compound  system  theory  remark  initial-state O 1s core-level binding energy shift relative to the O average in the defect-free film [eV]  O 1s binding energy shift in the initial-state approximation, relative to the same atom without the defect [eV]
amorphous InGaZnO4  O atom (bonded to 2 In and 2 Zn; 2.89 Å from the defect) at interstitial H (charge -1; as H on metal; nearest metals Zn at 1.8 Å, In at 1.8 Å, In at 2.6 Å, In at 3.2 Å and Ga at 3.3 Å)  DFT (r2SCAN)  not checked against measurements; a learned potential made the glass; usually not the lowest form at this charge; includes a lasting rearrangement of the glass; without the cell's charged background, about 0.2 eV higher per unit of positive charge; with the core hole its sign may differ  -0.24  -0.16